Compound, Space group, Theory, Result
Ba3 Sr1 Zn2, P4mm, r2SCAN+rVV10, resistivity times mean free path along worst axis 46.3 ×10⁻¹⁶ Ω m²
Hf3Ni2Au3, P-62m, DFT-r2SCAN, resistivity times mean free path along worst axis 25.0 ×10⁻¹⁶ Ω m²
Ga1 La2 Ru2 Sn1, Cm, DFT-r2SCAN, resistivity times mean free path along worst axis 27.8 ×10⁻¹⁶ Ω m²
Y3AgAl3Si2, P-62m, DFT-r2SCAN, resistivity times mean free path along worst axis 33.8 ×10⁻¹⁶ Ω m²
Cu1 Pt1 Zr4, P4/mmm, DFT-r2SCAN, resistivity times mean free path along worst axis 28.1 ×10⁻¹⁶ Ω m²
In2 Rh1 S4, Imma, DFT-r2SCAN, resistivity times mean free path along worst axis 48.1 ×10⁻¹⁶ Ω m²
MgZr2Ga, P4/mmm, DFT-r2SCAN, resistivity times mean free path along worst axis 23.1 ×10⁻¹⁶ Ω m²
Au5 Ca2 Ga3, Cmc2_1, DFT-r2SCAN, resistivity times mean free path along worst axis 39.5 ×10⁻¹⁶ Ω m²
As2 Ir1 Sc6, P-62m, DFT-r2SCAN, resistivity times mean free path along worst axis 66.1 ×10⁻¹⁶ Ω m²; spin polarisation of current 39 %
Ni2 Sb2 Sc1, P4/nmm, DFT-r2SCAN, resistivity times mean free path along worst axis 27.9 ×10⁻¹⁶ Ω m²
Pd1 Te4 Y5, I4/m, r2SCAN+rVV10, resistivity times mean free path along worst axis 49.3 ×10⁻¹⁶ Ω m²; spin polarisation of current -28 %
Mg2Pd3As2, C2/m, DFT-r2SCAN, resistivity times mean free path along worst axis 26.8 ×10⁻¹⁶ Ω m²